First-principles data

Substitutional Ir on the Co site in CoFe6Ge (P4/mmm) (1 out of 4) was studied in OFR2 (remark: doubtful: it includes the strain energy of another functional's geometry), where its substitution energy E_sub equals 0.20 eV.